Calculated properties

According to transition-state theory on r2SCAN+rVV10, the reaction O-H* + Si2Cl6 → O-Si(SiCl3)Cl2* + HCl (first ligand exchange; SiCl3 = trichlorosilyl) on dried amorphous SiO2, with strained, exposed Si and 1.4 free OH per nm² (computational cell spanning 1.45 nm^2) (remark: this method missed its lab check on barriers; may bind too strongly, as part of the slab is held; one patch of a glass that a learned potential made) has a lg(k/s⁻¹) for passage over the barrier from the adsorbed state at 100 °C of -0.1, a lg(k/s⁻¹) for passage over the barrier from the adsorbed state at 200 °C of 2.3, a lg(k/s⁻¹) for passage over the barrier from the adsorbed state at 300 °C of 3.8 and a lg(k/s⁻¹) for passage over the barrier from the adsorbed state at 400 °C of 4.9.
At the transition-state theory on HSE06-D3(BJ)//r2SCAN+rVV10 with a CCSD(T) cluster correction level, the etch step (*Ge)GeHCl2 → *GeH + GeCl2(g) (GeCl2 leaving) on Ge(111) with a single hydrogen atom chemisorbed on each first-layer germanium atom (lateral cell size: 1.25 nm²) (remark: r2SCAN+rVV10 missed its lab check on barriers) shows a log10 rate constant for passage through the transition state (s⁻¹, T = 25 °C) of -17.4, a log10 rate constant for passage through the transition state (s⁻¹, T = 250 °C) of -4.4 and a log10 rate constant for passage through the transition state (s⁻¹, T = 600 °C) of 2.5.